Simulation summary

Compound & Symmetry & System & Functional & Result \\
\hline
Sc8SnPb3N2 & Amm2 & - & HISS & computed energy gap 0.00 eV \\
lanthanum iron carbide (LaFeC₂) & Cc, monoclinic & cell parameters taken from CeFeC₂ & r²SCAN & magnetization M 0.28 μ_B/atom \\